{"formula": "Ba2CrTaO6", "sg": "P63/mmc", "xc": "r2SCAN meta-GGA", "atomic volume [Å3/atom]": 13.4}
{"formula": "IrMgO4", "sg": "Cmmm, No. 65", "xc": "r2SCAN meta-GGA", "maximum local magnetic moment [μB]": 0.36, "saturation magnetisation μ_0M_s [T]": 0.18, "absolute DOS spin polarization at EF [%]": 100, "energy gain of the FM state over the most stable alternative spin configuration [meV per magnetic atom]": 14}
{"formula": "V2TiO4", "sg": "Fd-3m, No. 227", "xc": "r2SCAN meta-GGA", "calculated density [g/cm3]": 4.67, "formation energy with respect to competing phases [meV per atom]": 10, "E_coh per atom [eV/atom]": 6.40}
{"formula": "TiSc2O5", "sg": "Pnma, No. 62", "xc": "r2SCAN meta-GGA", "atomic volume [Å3/atom]": 9.6}
{"formula": "Nb2Ca4O9", "sg": "P-3c1, No. 165", "xc": "r²SCAN, of the electrons alone, at long wavelengths", "refractive index anisotropy (Δn)": 0.028, "real part of the refractive index": 1.950}
{"formula": "Sn5Te6", "sg": "C2/m, No. 12", "case": "temperature: 300", "xc": "Boltzmann equation in PET-MAD, on a structure that the potential relaxed and DFT didn't", "remark": "without scattering by electrons; metallic, and in good metals electrons carry most of the heat; the lattice part leaves out scattering by electrons, so may be too high", "directionally averaged lattice contribution to the thermal conductivity at 300 K (MLFF + BTE) [W/(m·K)]": 1.20, "largest eigenvalue of the κl tensor at 300 K (MLIP + BTE) [W/(m·K)]": 1.55, "smallest eigenvalue of κ_lat (ML potential, phonon BTE, T = 300 K) [W/(m·K)]": 0.97, "ratio of κL along the most conductive direction to that along the least conductive at 300 K (Boltzmann transport, ML interatomic potential)": 1.60, "κL,avg (300 K, isotopically pure, BTE, MLIP) [W/(m·K)]": 1.21, "κph(300 K) along a from Boltzmann transport with a machine-learned force field [W/(m·K)]": 1.29}
{"formula": "Os7Sc4Ge6", "sg": "Im-3m, No. 229", "xc": "r²SCAN, for the best-conducting or the mean polarisation", "remark": "above a zero of ε1 at 0.72 eV that is too damped to count", "energy ħω_pl of the lowest plasma resonance (highest-conductivity or mean polarisation) [eV]": 22.13}
{"formula": "Ga3Fe2Mn", "sg": "Cmmm, No. 65", "xc": "r²SCAN+DMFT at 600 K with a fixed double counting, paramagnetic, with an assumed rate for phonons", "ρ_DMFT(600 K) [μΩ-cm]": 159}